Calculated properties

AM05 run on hexagonal HfB2 finished: density of states within about 0.2 eV of the Fermi level = 0.101 states/eV per atom
DFT (LDA) run on B2 RuHf, on the lattice of LuRu finished: density of states within about 0.2 eV of the Fermi level = 0.235 states/eV per atom, mean Fermi velocity = 5.869 10⁵ m/s
DFT (LDA) run on cubic TiAgRhRu (No. 216) finished: density of states within about 0.2 eV of the Fermi level = 1.285 states/eV per atom, mean Fermi velocity = 2.344 10⁵ m/s
DFT (r2SCAN) run on tetragonal PbH2 (No. 136) finished: density of states within about 0.2 eV of the Fermi level = 0.136 states/eV per atom